Computed values

Compound, Space group, Functional, Permittivity at 633 nm (ε1), Permittivity at 633 nm (ε2)
MgNi5B2, Immm, r2SCAN, -10, 19